Simulation summary

compound	space group	case	method	remark	ω_max(Γ) [cm-1]
MgZnTe2	P-4m2	(100) plane strained biaxially by +1.5%	DFT (PBEsol)	without LO-TO splitting	270
Au2CuSbS4	I-42m	-	HSE06 hybrid DFT	without LO-TO splitting	330